MACE-MPA-0 (machine-learned potential) predicts that Sc2MgGeO6 in P2_1/c, no. 14 has a ΔE_f of -2.9 eV/atom.